RbCu2HfCl8 (P-1) / r²SCAN+U+rVV10 / Cu–Cl nearest-neighbor distance: 2.22 Å / Hf–Cl nearest-neighbor distance: 2.40 Å / Rb–Cl nearest-neighbor distance: 3.24 Å
calcium tellurate (CaTeO4) (Pbcn) / r²SCAN / elastic stiffness constant C44: 56.0 GPa / elastic stiffness constant C55: 59.1 GPa / elastic stiffness constant C66: 25.3 GPa
Ni3PtSi4 (P21/m) / r²SCAN / unscreened free-electron (Drude) plasma energy: 4.60 eV / lowest bare plasma energy over all polarisations: 3.69 eV / lowest-energy plasmon: 21.45 eV / absorptance averaged over the solar spectrum in the opaque limit: 48 % / visible light transmission (VLT) through a 10 nm film: 24 % / hyperbolic bandwidth: 0.00 eV
Li2CaGdF8 (I-4) / r²SCAN / gadolinium site moment: 6.77 Bohr magnetons
diantimony tetroxide (SbO2) (Pnna) / r²SCAN / conduction-band effective mass along a: 0.43 mₑ / electron effective mass along c: 1.0 mₑ / electron effective mass along b: 2.4 mₑ
Ca4FeN4 (Ibca) / r²SCAN / average Bader volume of Ca: 12.5 Å³ / average Bader volume of Fe: 12.2 Å³ / average Bader volume of N: 17.4 Å³
MnFeAl2 (Pmm2) / r²SCAN / volume: 13 A^3/atom
ScB9N (R-3m) / r²SCAN / elastic stiffness constant C11: 496 GPa / elastic stiffness constant C12: 109 GPa / elastic stiffness constant C13: 112 GPa / elastic stiffness constant C33: 443 GPa / elastic stiffness constant C44: 158 GPa / elastic stiffness constant C14: -44.9 GPa
C18H26N6O10 (P-1) / HSE06 / theoretical band-gap energy: 4.7 eV
YRhZnSi2 (I-4m2) / r²SCAN / main component Vzz of the EFG tensor at Y: 1.17 ×10²¹ V/m² / Y quadrupolar asymmetry parameter ηQ: 0.00 / main component Vzz of the EFG tensor at Rh: -3.61 ×10²¹ V/m² / Rh quadrupolar asymmetry parameter ηQ: 0.00 / main component Vzz of the EFG tensor at Zn: 0.67 ×10²¹ V/m² / Zn quadrupolar asymmetry parameter ηQ: 0.00
Mg2PtSi2 (C2/m) / r²SCAN / reflectivity (450 nm): 48 % / reflectivity (550 nm): 49 % / reflectivity (633 nm): 48 % / reflectivity (650 nm): 49 %
Mg2Hf2Ti (I4/mmm) / r²SCAN / elastic shear modulus: 46.0 GPa / Young modulus: 114 GPa / Poisson's ratio (μ): 0.23 / mass per unit volume: 7.09 g/cc / bulk modulus −V(∂P/∂V): 70.8 GPa / universal anisotropy factor AU: 0.92